Calculated properties

## GaY2Ag (space group Fm-3m)
SCAN results
average DOS within approximately ±0.2 eV of the Fermi level: 0.600 states/eV per atom
Fermi velocity averaged over the Fermi surface: 3.703 10⁵ m/s

## HfPtNiZn (space group F-43m, #216), +2% (111) biaxial strain, out-of-plane dimension fixed
DFT-PBEsol results
average DOS within approximately ±0.2 eV of the Fermi level: 0.574 states/eV per atom
Fermi velocity averaged over the Fermi surface: 5.130 10⁵ m/s
ΔE vs. the undeformed cell: 14.32 meV atom⁻¹
mean biaxial stress (tension positive): 7.323 GPa

## RhNiCu (space group P4mm)
AM05 results
average DOS within approximately ±0.2 eV of the Fermi level: 1.403 states/eV per atom
degree of spin polarisation around E_F: -22.73 %
largest atomic spin magnetic moment: 0.615 μ_B

## Ca2RhAgN (space group P4/mmm, #123)
DFT-r2SCAN results
average DOS within approximately ±0.2 eV of the Fermi level: 0.404 states/eV per atom
Drude plasma energy ħω_p averaged over directions: 4.648 eV
ab-plane unscreened plasma frequency: 2.674 eV
c-axis Drude plasma frequency: 7.107 eV
directionally averaged resistivity–mean free path product: 15.19 10⁻¹⁶ Ω m²
resistivity–mean free path product in the basal plane: 40.58 10⁻¹⁶ Ω m²

## V6PtIn (space group Pm-3)
DFT (LDA) results
average DOS within approximately ±0.2 eV of the Fermi level: 1.407 states/eV per atom

## vanadium aluminum carbide MAX phase, under uniaxial strain of -2% in the [11-20] direction
DFT-HSE06 results
average DOS within approximately ±0.2 eV of the Fermi level: 0.411 states/eV per atom
ΔE vs. the undeformed cell: 4.419 meV atom⁻¹
uniaxial stress (+ tensile, − compressive): -6.060 GPa

## Mn4CoPd (space group P4/mmm, #123)
DFT-PBEsol results
remark: doubtful
average DOS within approximately ±0.2 eV of the Fermi level: 0.819 states/eV per atom
degree of spin polarisation around E_F: 18.80 %
largest atomic spin magnetic moment: 2.890 μ_B

## Hf3S2SeTe3 (space group R3), -2% biaxial strain in the (0001) plane
r2SCAN+D3(BJ) results
average DOS within approximately ±0.2 eV of the Fermi level: 0.169 states/eV per atom
ΔE vs. the undeformed cell: 8.069 meV atom⁻¹
mean biaxial stress (tension positive): -2.344 GPa